Q: What does BEEF-vdW on rev-vdW-DF2 geometries give for an ordered monolayer of the carboxylic acid C7HF5O2 (R-COOH → RCOO* + H*, R = pentafluorophenyl, H* on a surface anion) on pristine m-HfO2(-111) (remark: this kind of calculation missed its lab check)?
A: The packing density with the lower energy per molecule (2.29 vs. 3.44) is 2.29 molecules/nm².

Q: What does RPBE give for a single Cr adatom at a close-packed step on the Cu(100) surface?
A: The E_step − E_terrace (adatom at the lower step edge) is -0.434 eV.